Calculated properties

r²SCAN run on amorphous In-Ga-Zn oxide (In:Ga:Zn = 1:2:1), O atom (bonded to 1 In, 1 Ga and 1 Zn; 3.72 Å from the defect) at an O vacancy (charge +2; the missing O was bonded to 1 In and 2 Ga; nearest metals In at 1.8 Å, Ga at 1.9 Å, Ga at 2.2 Å, Ga at 3.5 Å and Zn at 3.7 Å) (remark: such values missed their lab check; a learned potential made the glass; includes a lasting rearrangement of the glass) finished: ¹⁷O quadrupole coupling constant (C_Q) = 5.03 MHz, asymmetry ηQ of the quadrupole coupling tensor = 0.60